Simulation summary

rhombohedral GaMg2Ge (gallium magnesium germanide) in #160 / LDA / V/N: 20.9 Å³/atom
orthorhombic V-Ru-Ag-Au compound VRuAgAu in #47 / PET-OMat-S (machine-learned potential) / V/N: 15.6 Å³/atom